{"formula": "RhPdAs", "sg": "P-62m, no. 189", "xc": "PBEsol", "cell volume per atom [Å³/atom]": 14.6}